r2SCAN gives hexagonal Ru3Pt [P6_3/mmc, no. 194] a unit cell dimension a of 5.449 angstrom and a c-axis length of 4.326 angstrom.
HSE06 gives a slab cut parallel to the (10-10) plane of ScPd2Sn (around 12 Å in thickness, indices relative to the ordered structure's axes, outermost Pd exchanged for Ni) a work function of 3.7 eV.
HSE06 predicts that orthorhombic Mg3PdCu [Cmcm, no. 63] (remark: doubtful: it includes the strain energy of another functional's geometry) has an enthalpy of formation of -0.4 eV/atom.
PBEsol gives tetragonal Sr2GaNbO6 (100) [I4/m, no. 87] (5.5 Å slab) an electron affinity (EA) of 1.5 eV.
HISS predicts that trigonal CoAs2O6 (11-20) [P-31m, no. 162] (7.2 Å slab) (remark: not the ground state) has a maximum spin magnetic moment on a single atom of 2.727 μ_B.
r2SCAN+D3(BJ)-ATM gives the C_N defect in tetragonal B5N4P [I-4, no. 82] (site fraction 1/16) a substitution energy E_sub of 3.2 eV.
r2SCAN predicts that monoclinic Nb4Co3PtGe4 [Pm, no. 6] has a density ρ of 9.915 g/cm³, an average nearest-neighbor distance of 2.455 angstrom, a unit cell dimension a of 6.370 angstrom, a b lattice parameter of 3.755 angstrom, a c-axis length of 7.239 angstrom and an angle between the a and c axes of the conventional cell of 90.73 deg.
PET-OMAD-S (machine-learned potential) gives orthorhombic Ag3GaAl2 (010) [Pmmn, no. 59] (13.1 Å slab) an E_surf of 1.1 J/m^2.
mBEEF gives rhombohedral ZnGa4As4S (11-20) [R3m, no. 160] (4.0 Å slab) (remark: doubtful: it includes the strain energy of another functional's geometry) an E_surf of 0.5 J/m^2.
HSEsol predicts that the Vac_V× defect (site 2 of 4) in triclinic V8GaC4 [P-1, no. 2] (26-site supercell) has a density of states N(E) averaged over approximately EF ± 0.4 eV of 0.395 states/eV per atom.
HSE06 gives the Ca_La defect (site 1 of 3) in orthorhombic La5Ru2Ga [Fmmm, no. 69] (site fraction 1/20) a density of states N(E) averaged over approximately EF ± 0.4 eV of 0.706 states/eV per atom.
r2SCAN predicts that tetragonal Rb2VF2Br4 (101) [I4/mmm, no. 139] (11.6 Å slab) has a net magnetization of 0.1 μB per atom.
r2SCAN+SOC gives the Pb_Si defect in tetragonal CaCu6Si2 [P4/mmm, no. 123] (site fraction 1/8) a density of states N(E) averaged over approximately EF ± 0.4 eV of 0.283 states/eV per atom.
r2SCAN gives Sn substituting for Ge (6-fold site) in ZrRh6Ge4 [P-6m2] (8.33% Sn) a density of states N(E) averaged over approximately EF ± 0.4 eV of 0.453 states/eV per atom.
PBEsol gives Au substituting for Ag (10-fold site) in CaAg6Ga4 [P-6m2] (1 in 18) a substitution energy E_sub of -0.5 eV.
PBEsol gives the (001) surface of ScPdSi [Pnma] (14.9 Å film) an E_surf of 2.0 J/m^2.